DFT results

Compound & Space group & Case & Theory & Remark & Result \\
\hline
GaMe3 adsorbed on bare Ge(111), with adatoms and rest atoms (2×2) & - & coverage 0.60 per nm², reacted: split into GaC2H6 (on Ge) and CH3 (on Ge), 1 Ga-C bond opened & r2SCAN+rVV10 & this method missed its lab check; other products may be lower & reactive chemisorption energy, gas-phase reference (negative = exothermic) -1.84 eV \\
α-aluminium oxide & - & Cl$_{\mathrm{O}}$-Hf$_{\mathrm{Al}}$ pair, charge +1, spin 1/2, about C1 symmetry, nucleus: Cl with 3 Al at 2.13 to 2.27 Å and 1 Hf at 2.37 Å, part of the defect, 2.37 Å from the atom with the most spin & r2SCAN on HSE06 geometries & the isotropic part lacks core polarization; in a test radical the isotropic part was over 25% off the all-electron value & a$_{iso}$(³⁵Cl) 1.40 MHz; ³⁵Cl dipolar hyperfine constant T (A∥ = a$_{iso}$ + 2T) 1.15 MHz \\
monoclinic ZrO2 & P21/c & Y on Zr's site next to interstitial F, charge -2 & r²SCAN & - & average Bader charge of 2 O atoms 2.0 Å from the defect center -1.29 e; QTAIM charge of a single O atom 2.5 Å away from the defect centre -1.38 e; QTAIM charge of a single O atom 2.7 Å away from the defect centre -1.31 e; QTAIM charge of a single Zr atom 2.8 Å away from the defect centre 2.65 e; partial charge q from Bader analysis of one O atom 3.0 Å away from the defect center, the lower in signed value of 2 types there -1.37 e; average Bader charge of 2 O atoms 3.0 Å from the defect center (higher-valued of 2 types at that distance) -1.30 e \\
Ni(CH$_{2}$CHCH$_{2}$)(ads) + H(ads) → Ni(ads) + CH$_{3}$CHCH$_{2}$(ads) on Al-terminated NiAl(100) & - & - & harmonic transition-state theory on rev-vdW-DF2 & this method missed its lab check on barriers; a lower minimum lies just before the saddle & log10 of the forward reaction rate per site in s⁻¹ at unit coverages and 200 °C -1.2; log10 of the forward reaction rate per site in s⁻¹ at unit coverages and 300 °C 1.3; log10 of the forward reaction rate per site in s⁻¹ at unit coverages and 400 °C 3.1 \\
amorphous In-Ga-Zn-O (In:Ga:Zn = 1:4:1) & - & In atom (bonded to 5 O; 3.77 Å from the defect) at interstitial H (charge -1; as H on metal; nearest metals Ga at 1.6 Å, Ga at 1.6 Å, Ga at 2.5 Å, Ga at 3.1 Å and Ga at 3.3 Å) & r²SCAN & not checked against measurements; a learned potential made the glass; usually not the lowest form at this charge; includes a lasting rearrangement of the glass; without the cell's charged background, about 0.2 eV higher per unit of positive charge; with the core hole its sign may differ & initial-state In 1s core-level binding energy shift relative to the In average in the defect-free film -0.40 eV; change in the atom's initial-state In 1s binding energy on introducing the defect -0.07 eV \\
phosphosilicate glass with one P to eight Si (modelled as Si32P4O74) & - & reaction Si-O + CH3OH → Si-OCH3 + H-O of one molecule with one Si-O bond, at one 1.61 Å bond picked as typical, with the attacked Si bonded to 4 O, and the leaving O to 2 Si at an angle of 132° to the bond & PBE0-D3(BJ) on r2SCAN+rVV10 geometries & barely checked against measurements; the glass is a bond-switching model; probably about 0.2 eV too low, to judge by coupled cluster on molecules & reaction barrier measured from the free molecule and the empty glass 1.83 eV; activation energy relative to the molecule's lowest-energy state next to the bond 2.36 eV \\
solid Cr(C10H14O)(CO)3 (C10H14O has SMILES CCOCCc1ccccc1) & - & molecular crystal, space group P21/c, Z = 4 in the primitive cell & rev-vdW-DF2 & this method missed its lab check on differences between like compounds; melting and decomposition are ignored; this method overstates metal-organics' vapor pressures, on average over tenfold; this functional's sublimation energies depend on the pseudopotentials & log10 vapour pressure (Pa) at 25 °C -3.9; log10 vapour pressure (Pa) at 100 °C 0.3; log10 vapour pressure (Pa) at 150 °C 2.3; log10 vapour pressure (Pa) at 200 °C 3.8; temperature giving 1 Torr saturation vapor pressure over the solid 419 K \\
amorphous In-Ga-Zn-O (In:Ga:Zn = 2:3:1) & - & O atom (bonded to 1 In, 1 Ga and 1 Zn; 2.74 Å from the defect) at interstitial H (charge -1; as H on metal; nearest metals Zn at 1.6 Å, Zn at 1.8 Å, In at 2.6 Å, Ga at 3.1 Å and Ga at 3.4 Å) & HSE06 on r2SCAN geometries & such values missed their lab check; a learned potential made the glass; usually not the lowest form at this charge; includes a lasting rearrangement of the glass & ¹⁷O quadrupolar coupling constant C_Q 5.46 MHz \\
HfZrO4 & Pc & Ta on Hf's site, net spin 1 μB at charge -2 and 0 μB at charge -3 & HSE & one charge is never the lowest (negative U); the carrier changes its orbital on the way; such barriers missed their lab check, and real ones can be far lower & Marcus barrier height for electron trapping at the defect with charge -2 0.07 eV \\
Ru(0001) with one hcp-bound O atom per four top-layer Ru atoms (2×2 periodicity) & - & C atom (bonded to 3 H and C; one of 6 alike) of intact adsorbed SiH2(NHtBu)2, at a coverage of 0.57/nm² & PBEsol ΔSCF on r2SCAN+rVV10 geometries & not checked against measurements; at best metastable, as a reacted form is lower & core-level C 1s binding-energy shift (relative to C bonded to 3 H and C in gaseous SiH2(NHtBu)2, after adding the adsorbate-free surface's work function) -0.60 eV \\
amorphous In-Ga-Zn-O (In:Ga:Zn = 4:1:1) & - & O atom (bonded to 2 In and 1 Zn; 3.28 Å from the defect) at an O vacancy holding one H (charge +1; as H on metal; the missing O was bonded to 3 In; nearest metals In at 2.1 Å, In at 2.3 Å, In at 2.5 Å, In at 3.1 Å and In at 3.2 Å) & r²SCAN & such values missed their lab check; a learned potential made the glass & ¹⁷O quadrupolar coupling constant C_Q 4.30 MHz; quadrupole asymmetry parameter η 0.46 \\
rutile titanium(IV) oxide & - & Re$_{\mathrm{Ti}}$, N↑ − N↓ equivalent to 2 μB at q = +1 and 3 μB at q = 0, higher-lying local minimum at q = +1 & HSE & depends on the cell's size; such energies were too low in their lab check & photon energy of vertical emission on electron capture at charge +1, if radiative 0.28 eV; vertical absorption energy for exciting an electron from the defect at charge 0 to the conduction band 1.94 eV \\
Rh(111)/bcc Ta(110) CSL heterointerface containing N & - & area per solute 0.75 nm², surface cell ratio 6:5, relative rotation 19.5°, residual Ta strain -0.4% / -2.4% & r²SCAN & this method missed its lab check; an idealized interface, with no sites tried inside the Ta; the host has moments that may be an artifact; the conductor would break within itself first & ΔW$_{sep}$ per solute atom (Rice-Wang), solute on the Ta fracture surface, negative for embrittlement -1.12 eV; segregation-induced change in ideal work of fracture per unit area, solute ending up on the Ta fracture surface -0.24 J/m2 \\
β-Si$_{3}$N$_{4}$(0001) with a density of 6.0 nm⁻² F and 6.0 nm⁻² NH & - & one impact of a neutral 25 eV Ar atom, polar angle 0°, aim 0.1 Å from highest Si, trajectory clearing F at 1.1 Å above the top by 0.93 Å and Si at 0.1 Å below the top by 0.10 Å, T$_{slab}$ = 0 K, at F$_{max}$ on the projectile & r2SCAN molecular dynamics & one trajectory, not a mean & force acting on the projectile 21.7 eV/Å; distance between the projectile and the nearest F atom 1.68 angstrom; projectile depth below the topmost host atom (negative if above) -2.18 angstrom; instantaneous projectile kinetic energy 14.24 eV \\
Na-substituted CaTiO$_{3}$ perovskite (2 Na replacing Ca, 1 O vacancy, 8-f.u. cell) & - & lowest-energy configuration found, zero stress, space group P1, pseudocubic axes a ≤ b ≤ c, single-domain response at 0 K and constant strain & GGA-PBEsol & the same calculation in r2SCAN+rVV10 missed its lab check; the perovskite cell's tilts and polarity may come from its cation order; the cell is polar, so this may be a frozen ferroelectric's response; r2SCAN+rVV10 overestimates undoped CaTiO3's permittivity & average static dielectric constant 94.7; a-axis static dielectric constant 93.4; static dielectric constant along b 61.1; static dielectric tensor component ε$_{cc}$ 130 \\
C on Ga's site with added H near the interface of Si3N4 on the polar faces of GaN & - & 3.7 Å deep in GaN, interface 1, Ga-face (0001) GaN/Si$_{3}$N$_{4}$ & TASK & one site in one model; shallow levels aren't counted; the passivant doesn't stay bonded at the defect & charge state with minimum formation energy at the GaN VBM 2 e; stable charge state for the Fermi level at the GaN conduction band minimum 0.00 e \\
Ti & P63/mmc & free-standing 0.67 nm thick (10-11) film, 6 atomic layers, both faces Ti-terminated and cut 0.37 Å above the next layer, 300 K, current along [11-2-3] & RPBE on rescaled r2SCAN geometries & not checked against measurements; functionals differ widely on its moments & ballistic electrical conductance per unit width with a rigid -0.2 eV shift of the Fermi level 2.47 G₀/nm; ballistic electrical conductance per unit width with a rigid -0.1 eV shift of the Fermi level 2.58 G₀/nm; ballistic electrical conductance per unit width with a rigid +0.1 eV shift of the Fermi level 2.16 G₀/nm; ballistic electrical conductance per unit width with a rigid +0.2 eV shift of the Fermi level 2.68 G₀/nm \\
elementary step CH$_{3}$C(CH$_{2}$)(CH$_{3}$)N* → CH$_{3}$C(CH$_{2}$)CH$_{3}$* + N* on the Si-terminated (110) surface of Mo$_{3}$Si at a preadsorbed Si coverage of 14.8 nm⁻² & - & in-plane cell area 1.35 nm² & harmonic transition-state theory on rev-vdW-DF2 & this method missed its lab check on clean surfaces' barriers; the surface itself rearranges; an adsorbed state may be short-lived; the layer has a lower arrangement that the search missed; the layer rearranges into a lower form than its reference; the barrier may be too low, as DFT didn't follow the whole path & log₁₀ of the forward rate constant k$_{f}$ (s⁻¹) at 200 °C 5.3; log₁₀ of the forward rate constant k$_{f}$ (s⁻¹) at 300 °C 6.9; log₁₀ of the forward rate constant k$_{f}$ (s⁻¹) at 400 °C 8.1 \\
cubic IrAl & Pm$\bar{3}$m & Rh diffusing by the vacancy mechanism, Ir-site substitutional–vacancy pair, vacancy also on the Ir site & RPBE on r2SCAN geometries & not checked against measurements; an upper bound; activation energies built on it missed their lab check & migration barrier in all three dimensions 4.44 eV; highest transition-state energy among the impurity hops, referenced to the ground-state impurity–vacancy complex 4.23 eV \\
solid Hg(SiMe3)2 & - & molecular crystal, space group Ccce, 4 formula units per primitive cell & r2SCAN-D4//rev-vdW-DF2 & the same calculation in rev-vdW-DF2 missed its lab check on differences between like compounds; melting and decomposition are ignored; this method overstates metal-organics' vapor pressures, on average over tenfold; a very soft mode may overstate the entropy and pressure & log10 vapour pressure (Pa) at 25 °C 1.0; log10 vapour pressure (Pa) at 75 °C 3.1; log10 vapour pressure (Pa) at 125 °C 4.6; temperature giving 1 Torr saturation vapor pressure over the solid 324 K \\
hydroxylated rutile SnO$_{2}$(110) with 4.7 terminal OH and 4.7 bridging OH per nm² & - & reaction O-H* + SnBr4 → O-SnBr3* + HBr (first ligand exchange), A = 1.29 nm² per surface cell & ωB97M-V//r2SCAN+rVV10 & r2SCAN+rVV10 missed its lab check on barriers; a lower path may exist; sensitive to the slab's thickness & activation energy from the adsorbed state 1.14 eV; E$_{TS}$ relative to separated reactants 0.48 eV; E$_{a}$,rev (from adsorbed products) 0.66 eV; overall energy barrier including desorption (largest rise from any state to a later one) 1.14 eV \\
cubic TaC (tantalum(IV) carbide) & Fm$\bar{3}$m & vanadium in an interstitial position & optB86b-vdW on r2SCAN geometries & not checked against measurements & solution energy of V relative to bulk V 7.64 eV \\
Si (elemental silicon) & - & Ga$_{\mathrm{Si}}$-Co$_{\mathrm{i}}$ pair, charge 0, spin 1, about C3v symmetry, nucleus: Si with 4 Si at 2.36 to 2.39 Å and 1 Co at 2.75 Å, 2.75 Å from the atom with the most spin, mean of 3 alike & HSE & the isotropic part lacks core polarization & ²⁹Si a$_{iso}$ -9.18 MHz; ²⁹Si anisotropic hyperfine parameter b (with A∥ = a + 2b) -0.63 MHz \\
surface reaction NH$_{3}$* + O* → NH$_{2}$* + OH* on an Al/Cu-terminated θ-CuAl$_{2}$(101) slab & - & - & rev-vdW-DF2 & not checked against measurements & reaction energy with each species adsorbed separately 0.38 eV \\